Calculations on a neutral S interstitial in trigonal Pb6S2Se3Te (space group #164) (36-atom cell, from the pure elements) with PET-MAD-S 1.6 (machine-learned potential) yield an E_form of 1.27 eV. With HSE06, we obtain for a neutral Sn vacancy (site 3 of 3) in Sn3Ge7 (space group Imm2) (30-atom cell, Sn-rich) (remark: doubtful: it includes the strain energy of another functional's geometry) an E_form of 3.08 eV. Calculations on a neutral Sc vacancy defect (14-fold site) in rhombohedral MgSc4RuGa2 (space group #166) (32-atom cell, from the pure elements) with r2SCAN+rVV10 yield an E_form of 2.79 eV. Calculations on a neutral W interstitial in monoclinic CaWO4 (space group #15) (24-atom cell, from the pure elements) with PBEsol yield an E_form of 3.62 eV. With PBEsol, we obtain for a neutral Te vacancy defect (7-fold site) in orthorhombic Na2PtTe2 (space group #36) (30-atom cell, from the pure elements) an E_form of 2.41 eV. With PBEsol, we obtain for a neutral Cd vacancy defect in tetragonal NaCdSb (space group #129) (24-atom cell, from the pure elements) (remark: doubtful) an E_form of 0.79 eV. Calculations on a neutral Si vacancy (site 3 of 7) in orthorhombic Si (space group #17) (72-atom cell, from the pure elements) with HSE06 yield an E_form of 4.05 eV. With MS0, we obtain for a neutral Ni-on-Cu antisite (next to 4 Al, 6 Cu and 2 Ni) in tetragonal NiCu5Al2 (space group #123) (32-atom cell, from the pure elements) (remark: doubtful: it includes the strain energy of another functional's geometry) an E_form of -0.14 eV. With r2SCAN+rVV10, we obtain for a neutral Ga vacancy defect in hexagonal Ti3GaN2 (space group #194) (48-atom cell, from the pure elements) an E_form of 3.09 eV. With HSE06, we obtain for neutral interstitial O in monoclinic Zn6S2SeTe3 (space group #8) (36-atom cell, from the pure elements) (remark: doubtful: it includes the strain energy of another functional's geometry) an E_form of -0.19 eV. With PBEsol, we obtain for a neutral Pt vacancy defect (site 1 of 5) in monoclinic Pt5Ag7 (space group #6) (36-atom cell, Ag-rich) an E_form of 1.61 eV. Calculations on a neutral Ga vacancy defect in tetragonal Fe5GaAl2 (space group #139) (32-atom cell, from the pure elements) with HSE06 (remark: doubtful: it includes the strain energy of another functional's geometry) yield an E_form of -0.09 eV. With LDA, we obtain for a neutral Hf vacancy defect in tetragonal Hf2RuZn (space group #123) (32-atom cell, from the pure elements) (remark: doubtful: it includes the strain energy of another functional's geometry) an E_form of 3.28 eV. Calculations on a neutral Al vacancy defect (site 1 of 3) in tetragonal InGaAl2P4 (space group #115) (32-atom cell, from the pure elements) with PBEsol yield an E_form of 4.89 eV. Calculations on a neutral Sc vacancy (site 3 of 6) in YSc6GaN8 (space group Pmm2) (32-atom cell, from the pure elements) with PET-OMat-S (machine-learned potential) yield an E_form of 8.45 eV. Calculations on a neutral Cu vacancy defect in orthorhombic YCuSi (space group #47) (24-atom cell, from the pure elements) with PBEsol yield an E_form of 1.48 eV.